Calculated properties

La2SF4 in R-3m was studied in DFT-r2SCAN, where its vibrational free energy at 50 K equals 41 meV atom⁻¹, its vibrational free energy at 100 K equals 38 meV atom⁻¹, its vibrational free energy at 200 K equals 23 meV atom⁻¹, its vibrational free energy at 298 K equals -1 meV atom⁻¹, its vibrational free energy at 600 K equals -118 meV atom⁻¹ and its vibrational free energy at 1000 K equals -331 meV atom⁻¹.
HfN$_2$OZr in I4mm, no. 107 was studied in DFT-r2SCAN, where its vibrational free energy at 50 K equals 69 meV atom⁻¹, its vibrational free energy at 100 K equals 67 meV atom⁻¹, its vibrational free energy at 200 K equals 58 meV atom⁻¹, its vibrational free energy at 298 K equals 41 meV atom⁻¹, its vibrational free energy at 600 K equals -47 meV atom⁻¹ and its vibrational free energy at 1000 K equals -218 meV atom⁻¹.
Within DFT-r2SCAN, xenotime O$_4$PY is found to have a vibrational free energy at 50 K of 90 meV atom⁻¹, a vibrational free energy at 100 K of 89 meV atom⁻¹, a vibrational free energy at 200 K of 83 meV atom⁻¹, a vibrational free energy at 298 K of 70 meV atom⁻¹, a vibrational free energy at 600 K of -1 meV atom⁻¹ and a vibrational free energy at 1000 K of -147 meV atom⁻¹.
In$_4$MnS$_8$Zn in Cm, no. 8 was studied in r2SCAN+rVV10, where its vibrational free energy at 50 K equals 36 meV atom⁻¹, its vibrational free energy at 100 K equals 32 meV atom⁻¹, its vibrational free energy at 200 K equals 13 meV atom⁻¹, its vibrational free energy at 298 K equals -15 meV atom⁻¹, its vibrational free energy at 600 K equals -145 meV atom⁻¹ and its vibrational free energy at 1000 K equals -375 meV atom⁻¹.
Within DFT-r2SCAN, Er$_2$O$_7$Sn$_2$ in Fd$\bar{3}$m, no. 227 is found to have a vibrational free energy at 50 K of 64 meV atom⁻¹, a vibrational free energy at 100 K of 62 meV atom⁻¹, a vibrational free energy at 200 K of 52 meV atom⁻¹, a vibrational free energy at 298 K of 34 meV atom⁻¹, a vibrational free energy at 600 K of -57 meV atom⁻¹ and a vibrational free energy at 1000 K of -233 meV atom⁻¹.
MgZnSnSe4 in I-4 was studied in r2SCAN+rVV10, where its vibrational free energy at 50 K equals 28 meV atom⁻¹, its vibrational free energy at 100 K equals 23 meV atom⁻¹, its vibrational free energy at 200 K equals 1 meV atom⁻¹, its vibrational free energy at 298 K equals -32 meV atom⁻¹, its vibrational free energy at 600 K equals -177 meV atom⁻¹ and its vibrational free energy at 1000 K equals -428 meV atom⁻¹.
AgO$_8$P$_2$Ru in C2/m, no. 12 was studied in DFT-r2SCAN, where its vibrational free energy at 50 K equals 86 meV atom⁻¹, its vibrational free energy at 100 K equals 84 meV atom⁻¹, its vibrational free energy at 200 K equals 75 meV atom⁻¹, its vibrational free energy at 298 K equals 60 meV atom⁻¹, its vibrational free energy at 600 K equals -18 meV atom⁻¹ and its vibrational free energy at 1000 K equals -175 meV atom⁻¹.
Within r2SCAN+rVV10, AlBiSe in P2$_1$/m, no. 11 is found to have a vibrational free energy at 50 K of 29 meV atom⁻¹, a vibrational free energy at 100 K of 22 meV atom⁻¹, a vibrational free energy at 200 K of -3 meV atom⁻¹, a vibrational free energy at 298 K of -39 meV atom⁻¹, a vibrational free energy at 600 K of -191 meV atom⁻¹ and a vibrational free energy at 1000 K of -452 meV atom⁻¹.
Within DFT-r2SCAN, AlDy$_3$NiS$_7$ in P6$_3$, no. 173 is found to have a vibrational free energy at 50 K of 39 meV atom⁻¹, a vibrational free energy at 100 K of 35 meV atom⁻¹, a vibrational free energy at 200 K of 19 meV atom⁻¹, a vibrational free energy at 298 K of -7 meV atom⁻¹, a vibrational free energy at 600 K of -129 meV atom⁻¹ and a vibrational free energy at 1000 K of -349 meV atom⁻¹.
Al$_4$Ni$_3$Rh in P4/mmm, no. 123 was studied in DFT-r2SCAN, where its vibrational free energy at 50 K equals 44 meV atom⁻¹, its vibrational free energy at 100 K equals 42 meV atom⁻¹, its vibrational free energy at 200 K equals 30 meV atom⁻¹, its vibrational free energy at 298 K equals 9 meV atom⁻¹, its vibrational free energy at 600 K equals -98 meV atom⁻¹ and its vibrational free energy at 1000 K equals -298 meV atom⁻¹.
Cr$_4$InMgSe$_8$ in F$\bar{4}$3m, no. 216 was studied in DFT-r2SCAN, where its vibrational free energy at 50 K equals 31 meV atom⁻¹, its vibrational free energy at 100 K equals 27 meV atom⁻¹, its vibrational free energy at 200 K equals 9 meV atom⁻¹, its vibrational free energy at 298 K equals -21 meV atom⁻¹, its vibrational free energy at 600 K equals -154 meV atom⁻¹ and its vibrational free energy at 1000 K equals -391 meV atom⁻¹.
wurtsalt ZnZrN2 in P3m1 was studied in DFT-r2SCAN, where its vibrational free energy at 50 K equals 63 meV atom⁻¹, its vibrational free energy at 100 K equals 61 meV atom⁻¹, its vibrational free energy at 200 K equals 51 meV atom⁻¹, its vibrational free energy at 298 K equals 34 meV atom⁻¹, its vibrational free energy at 600 K equals -57 meV atom⁻¹ and its vibrational free energy at 1000 K equals -233 meV atom⁻¹.
Within DFT-r2SCAN, Al$_3$GaN$_4$ in Pm, no. 6 is found to have a vibrational free energy at 50 K of 94 meV atom⁻¹, a vibrational free energy at 100 K of 93 meV atom⁻¹, a vibrational free energy at 200 K of 89 meV atom⁻¹, a vibrational free energy at 298 K of 80 meV atom⁻¹, a vibrational free energy at 600 K of 23 meV atom⁻¹ and a vibrational free energy at 1000 K of -106 meV atom⁻¹.
FSY in R$\bar{3}$m, no. 166 was studied in DFT-r2SCAN, where its vibrational free energy at 50 K equals 42 meV atom⁻¹, its vibrational free energy at 100 K equals 39 meV atom⁻¹, its vibrational free energy at 200 K equals 25 meV atom⁻¹, its vibrational free energy at 298 K equals 1 meV atom⁻¹, its vibrational free energy at 600 K equals -113 meV atom⁻¹ and its vibrational free energy at 1000 K equals -323 meV atom⁻¹.
Within DFT-r2SCAN, Au$_2$Ga$_2$In in P6$_3$/mmc, no. 194 is found to have a vibrational free energy at 50 K of 19 meV atom⁻¹, a vibrational free energy at 100 K of 12 meV atom⁻¹, a vibrational free energy at 200 K of -16 meV atom⁻¹, a vibrational free energy at 298 K of -56 meV atom⁻¹, a vibrational free energy at 600 K of -223 meV atom⁻¹ and a vibrational free energy at 1000 K of -504 meV atom⁻¹.
Within DFT-r2SCAN, Sm3Ga5O12 in Ia-3d is found to have a vibrational free energy at 50 K of 66 meV atom⁻¹, a vibrational free energy at 100 K of 64 meV atom⁻¹, a vibrational free energy at 200 K of 56 meV atom⁻¹, a vibrational free energy at 298 K of 40 meV atom⁻¹, a vibrational free energy at 600 K of -45 meV atom⁻¹ and a vibrational free energy at 1000 K of -213 meV atom⁻¹.
Within r2SCAN+rVV10, AgTe$_3$ in Im$\bar{3}$m, no. 229 is found to have a vibrational free energy at 50 K of 14 meV atom⁻¹, a vibrational free energy at 100 K of 5 meV atom⁻¹, a vibrational free energy at 200 K of -29 meV atom⁻¹, a vibrational free energy at 298 K of -75 meV atom⁻¹, a vibrational free energy at 600 K of -260 meV atom⁻¹ and a vibrational free energy at 1000 K of -565 meV atom⁻¹.
Within r2SCAN+rVV10, Mg$_2$SeTe in R3m, no. 160 is found to have a vibrational free energy at 50 K of 32 meV atom⁻¹, a vibrational free energy at 100 K of 27 meV atom⁻¹, a vibrational free energy at 200 K of 6 meV atom⁻¹, a vibrational free energy at 298 K of -26 meV atom⁻¹, a vibrational free energy at 600 K of -164 meV atom⁻¹ and a vibrational free energy at 1000 K of -408 meV atom⁻¹.
Within DFT-r2SCAN, GdF3 in Pnma is found to have a vibrational free energy at 50 K of 47 meV atom⁻¹, a vibrational free energy at 100 K of 45 meV atom⁻¹, a vibrational free energy at 200 K of 33 meV atom⁻¹, a vibrational free energy at 298 K of 12 meV atom⁻¹, a vibrational free energy at 600 K of -92 meV atom⁻¹ and a vibrational free energy at 1000 K of -289 meV atom⁻¹.
CrS$_3$V in P2$_1$/m, no. 11 was studied in DFT-r2SCAN, where its vibrational free energy at 50 K equals 47 meV atom⁻¹, its vibrational free energy at 100 K equals 45 meV atom⁻¹, its vibrational free energy at 200 K equals 34 meV atom⁻¹, its vibrational free energy at 298 K equals 14 meV atom⁻¹, its vibrational free energy at 600 K equals -88 meV atom⁻¹ and its vibrational free energy at 1000 K equals -281 meV atom⁻¹.
Within DFT-r2SCAN, AlGd$_3$MgS$_7$ in P6$_3$, no. 173 is found to have a vibrational free energy at 50 K of 39 meV atom⁻¹, a vibrational free energy at 100 K of 36 meV atom⁻¹, a vibrational free energy at 200 K of 21 meV atom⁻¹, a vibrational free energy at 298 K of -5 meV atom⁻¹, a vibrational free energy at 600 K of -125 meV atom⁻¹ and a vibrational free energy at 1000 K of -342 meV atom⁻¹.
LiNdO$_{12}$P$_4$ in C2/c, no. 15 was studied in DFT-r2SCAN, where its vibrational free energy at 50 K equals 98 meV atom⁻¹, its vibrational free energy at 100 K equals 97 meV atom⁻¹, its vibrational free energy at 200 K equals 89 meV atom⁻¹, its vibrational free energy at 298 K equals 76 meV atom⁻¹, its vibrational free energy at 600 K equals 6 meV atom⁻¹ and its vibrational free energy at 1000 K equals -138 meV atom⁻¹.
Within DFT-r2SCAN, Al$_2$GeS in I$\bar{4}$2d, no. 122 is found to have a vibrational free energy at 50 K of 45 meV atom⁻¹, a vibrational free energy at 100 K of 43 meV atom⁻¹, a vibrational free energy at 200 K of 30 meV atom⁻¹, a vibrational free energy at 298 K of 8 meV atom⁻¹, a vibrational free energy at 600 K of -101 meV atom⁻¹ and a vibrational free energy at 1000 K of -303 meV atom⁻¹.
Within DFT-r2SCAN, Mg$_2$Si in Pnma, no. 62 is found to have a vibrational free energy at 50 K of 39 meV atom⁻¹, a vibrational free energy at 100 K of 37 meV atom⁻¹, a vibrational free energy at 200 K of 23 meV atom⁻¹, a vibrational free energy at 298 K of -1 meV atom⁻¹, a vibrational free energy at 600 K of -116 meV atom⁻¹ and a vibrational free energy at 1000 K of -327 meV atom⁻¹.
Sb2Te3 in P-3m1 was studied in r2SCAN+rVV10, where its vibrational free energy at 50 K equals 15 meV atom⁻¹, its vibrational free energy at 100 K equals 7 meV atom⁻¹, its vibrational free energy at 200 K equals -26 meV atom⁻¹, its vibrational free energy at 298 K equals -70 meV atom⁻¹, its vibrational free energy at 600 K equals -250 meV atom⁻¹ and its vibrational free energy at 1000 K equals -549 meV atom⁻¹.
Bi$_2$MgO$_4$ in C2/m, no. 12 was studied in DFT-r2SCAN, where its vibrational free energy at 50 K equals 53 meV atom⁻¹, its vibrational free energy at 100 K equals 51 meV atom⁻¹, its vibrational free energy at 200 K equals 37 meV atom⁻¹, its vibrational free energy at 298 K equals 16 meV atom⁻¹, its vibrational free energy at 600 K equals -88 meV atom⁻¹ and its vibrational free energy at 1000 K equals -283 meV atom⁻¹.
Within r2SCAN+rVV10, CdCl$_3$H$_3$O in Pnma, no. 62 is found to have a vibrational free energy at 50 K of 131 meV atom⁻¹, a vibrational free energy at 100 K of 128 meV atom⁻¹, a vibrational free energy at 200 K of 112 meV atom⁻¹, a vibrational free energy at 298 K of 90 meV atom⁻¹, a vibrational free energy at 600 K of -12 meV atom⁻¹ and a vibrational free energy at 1000 K of -194 meV atom⁻¹.
garnet-type Ca$_3$Ge$_3$O$_{12}$Rh$_2$ was studied in DFT-r2SCAN, where its vibrational free energy at 50 K equals 72 meV atom⁻¹, its vibrational free energy at 100 K equals 71 meV atom⁻¹, its vibrational free energy at 200 K equals 63 meV atom⁻¹, its vibrational free energy at 298 K equals 49 meV atom⁻¹, its vibrational free energy at 600 K equals -30 meV atom⁻¹ and its vibrational free energy at 1000 K equals -189 meV atom⁻¹.
BiIn$_2$Sb in I$\bar{4}$2d, no. 122 was studied in r2SCAN+rVV10, where its vibrational free energy at 50 K equals 17 meV atom⁻¹, its vibrational free energy at 100 K equals 9 meV atom⁻¹, its vibrational free energy at 200 K equals -23 meV atom⁻¹, its vibrational free energy at 298 K equals -66 meV atom⁻¹, its vibrational free energy at 600 K equals -243 meV atom⁻¹ and its vibrational free energy at 1000 K equals -538 meV atom⁻¹.
RbZn(HSeO3)2Cl in P2/c was studied in DFT-r2SCAN, where its vibrational free energy at 50 K equals 95 meV atom⁻¹, its vibrational free energy at 100 K equals 92 meV atom⁻¹, its vibrational free energy at 200 K equals 78 meV atom⁻¹, its vibrational free energy at 298 K equals 57 meV atom⁻¹, its vibrational free energy at 600 K equals -41 meV atom⁻¹ and its vibrational free energy at 1000 K equals -222 meV atom⁻¹.
Within r2SCAN+rVV10, CsKNaSb in P$\bar{3}$m1, no. 164 is found to have a vibrational free energy at 50 K of 15 meV atom⁻¹, a vibrational free energy at 100 K of 6 meV atom⁻¹, a vibrational free energy at 200 K of -28 meV atom⁻¹, a vibrational free energy at 298 K of -73 meV atom⁻¹, a vibrational free energy at 600 K of -256 meV atom⁻¹ and a vibrational free energy at 1000 K of -559 meV atom⁻¹.
olivine-type Mn2SiS4 in Pnma was studied in DFT-r2SCAN, where its vibrational free energy at 50 K equals 44 meV atom⁻¹, its vibrational free energy at 100 K equals 41 meV atom⁻¹, its vibrational free energy at 200 K equals 26 meV atom⁻¹, its vibrational free energy at 298 K equals 2 meV atom⁻¹, its vibrational free energy at 600 K equals -112 meV atom⁻¹ and its vibrational free energy at 1000 K equals -321 meV atom⁻¹.